DFT results

Q: What does r2SCAN meta-GGA give for CdZn3S4 (P-43m)?
A: The shear modulus is 29 GPa and the E is 77 GPa.

Q: What does r²SCAN+rVV10 give for As2S3 (P63)?
A: The shear modulus is 11 GPa and the E is 27 GPa.
In the lab, As2S3 (amorphous) shows a shear modulus of 6 GPa. In the lab, As2S3 (amorphous, glass) shows a Young's modulus of 16 GPa.

Q: What does r2SCAN meta-GGA give for PbTa2O6 (P4/mmm)?
A: The shear modulus is 96 GPa and the E is 250 GPa.

Task: estimate the r2SCAN meta-GGA result for Ru₇W (P6̄m2).
Answer: shear modulus 199 GPa and E 498 GPa

Q: What does r²SCAN+rVV10 give for ordered Sn₀.₃₇₅Ge₀.₅Si₀.₁₂₅ (C2)?
A: The shear modulus is 42 GPa and the E is 103 GPa.

Task: estimate the DFT (PBEsol) result for Co₂CaSi₂ (I4/mmm).
Answer: shear modulus 86 GPa and E 210 GPa

Q: What does r²SCAN+D4 give for titanium (Ti) (R3̄m)?
A: The shear modulus is 48 GPa and the E is 127 GPa.
When Ti (α (hcp), P63/mmc) is measured, the shear modulus is 44 GPa (293 K) and the Young's modulus is 107 GPa (298 K).

Task: estimate the r²SCAN+U result for tungstia (WO₃) (P2₁/c).
Answer: shear modulus 51 GPa and E 112 GPa

Q: What does r²SCAN+rVV10 give for MgGe2B12 (Pnma)?
A: The shear modulus is 141 GPa and the E is 330 GPa.

Task: estimate the r2SCAN meta-GGA result for AgCu₃P₈ (P2₁/c).
Answer: shear modulus 49 GPa and E 125 GPa

Q: What does r2SCAN meta-GGA give for Fe₃TiSi₂ (P3̄m1)?
A: The shear modulus is 171 GPa and the E is 419 GPa.

Q: What does r2SCAN meta-GGA give for Sc4Ga4Ti7GeNb4Sb4O48 (Cm)?
A: The shear modulus is 102 GPa and the E is 262 GPa.